HSE06 on r²SCAN geometries gives slip by 1/2[1-10] on (111) in C in Fd-3m (in the shuffle set, under 2% tensile biaxial strain in the plane) (remark: not checked against measurements) an unstable stacking fault energy γ_usf with in-plane relaxation also allowed of 9560 mJ/m².
LDA on r²SCAN geometries gives 1/3[2-1-10](0001) slip in Mg in P63/mmc (remark: not checked against measurements) a γ_us (normal relaxation only) of 284 mJ/m².
HSE06 on r²SCAN geometries gives 1/2[1-10](111) slip in ZnSe in F-43m (shuffle set, ε_xx = ε_yy = −2% with x and y in the slip plane) (remark: not checked against measurements) a γ_us (normal relaxation only) of 801 mJ/m².
LDA on r²SCAN geometries gives 1/3[2-1-10](0001) slip in BN in P63mc (shuffle-type slip plane) (remark: not checked against measurements) a γ_us (normal relaxation only) of 7457 mJ/m².
DFT (r2SCAN) gives 1/2[11-1](112) slip in Nb in Im-3m (remark: not checked against measurements) a γ_us (normal relaxation only) of 791 mJ/m², a u_max/u_slip on the γ-line, with relaxation only perpendicular to the slip plane of 0.47 and a peak restoring shear stress from the GSFE curve, normal-only relaxation of 10.40 GPa.
PBEsol on r²SCAN geometries gives 1/3[-12-10](10-10) slip in InN in P63mc (2.03 Å between the planes across the cut, both in-plane directions elongated by 2%) (remark: not checked against measurements) a γ_us (normal relaxation only) of 1557 mJ/m².
DFT (r2SCAN) gives 1/3[2-1-10](0001) slip in SiC in P63mc (4H polytype, shuffle set, n = 10×10²⁰ cm⁻³) (remark: not checked against measurements) an unstable stacking fault energy γ_usf with in-plane relaxation also allowed of 3607 mJ/m² and a u_max/u_slip on the γ-line, relaxed both normal to the plane and sideways of 0.5.
HSE06 on r²SCAN geometries predicts that 1/2[1-10](111) slip in BAs in F-43m (shuffle-set slip, in-plane biaxial strain of +2% (positive = tensile)) (remark: not checked against measurements) has a γ_us (normal relaxation only) of 3329 mJ/m².
HSE06 on r²SCAN geometries gives slip by 1/2[110] on (001) in CaF2 in Fm-3m (between atomic planes 1.36 Å apart) (remark: not checked against measurements) a γ_us (normal relaxation only) of 1108 mJ/m².
DFT (r2SCAN) predicts that slip by 1/2[1-10] on (111) in NiSi2 in Fm-3m (between atomic planes 1.55 Å apart) (remark: not checked against measurements) has a γ_us (normal relaxation only) of 1018 mJ/m², a u_max/u_slip on the γ-line, with relaxation only perpendicular to the slip plane of 0.5 and a peak restoring shear stress from the GSFE curve, normal-only relaxation of 12.82 GPa.
RPBE on r²SCAN geometries gives 1/2[1-10](111) slip in Ru in Fm-3m (remark: not checked against measurements; the true top may lie between two points) an unstable stacking fault energy γ_usf with in-plane relaxation also allowed of 499 mJ/m².
PBEsol on r²SCAN geometries gives 1/6[11-2](111) slip in Pt in Fm-3m (remark: not checked against measurements) a γ_us (normal relaxation only) of 332 mJ/m² and a GSFE at full slip (normal relaxation only) of 323 mJ/m².